First-principles data

| formula | system | theory | remark | log10 of the net rate per site in s⁻¹, ignoring competing reactions (150 °C) | log10 of the net rate per site in s⁻¹, ignoring competing reactions (250 °C) | log10 of the net rate per site in s⁻¹, ignoring competing reactions (350 °C) |
|---|---|---|---|---|---|---|
| methylated amorphous SiO2 (a model of SiOCH), with 2.8 Si-CH3 and 1.4 OH per nm² | reaction [C2H3O2]* + Ru(EtCp)2 → EtCp* + [C2H3O2]Ru(EtCp) (Ru(EtCp)2 = bis(ethylcyclopentadienyl)ruthenium) at a full inhibitor layer of acetic acid (bound by AcOH + OH* → C2H3O2* + H2O; 0.7 per nm²), 1.45 nm² cell, gas at 10 Pa | transition-state theory on optB88-vdW//r²SCAN+rVV10 | not checked against measurements; a higher saddle may lie on the way; from a constrained structure, not a true saddle; one patch of a glass that a learned potential made; the slab may have a lower form; with estimated vibrations | -26.2 | -21.2 | -17.9 |
| amorphous Si3N4 with 4.3 NH2 and 4.3 NH per nm² | reaction [C2F3O2]* + HfCp(NMe2)3 → NMe2* + [C2F3O2]Hf(C5H5)(NMe2)2 (HfCp(NMe2)3 = (cyclopentadienyl)tris(dimethylamido)hafnium) at a full inhibitor layer of CF3COOH (bound by CF3COOH + NH2* → C2O2F3* + NH3; 3.4 per nm²), 1.16 nm² cell, gas at 10 Pa | transition-state theory on optB88-vdW//r²SCAN+rVV10 | not checked against measurements; a higher saddle may lie on the way; its edge-sharing tetrahedra may be unusually reactive; one patch of a glass that a learned potential made; the slab has a lower form; with estimated vibrations | -28.0 | -23.5 | -20.4 |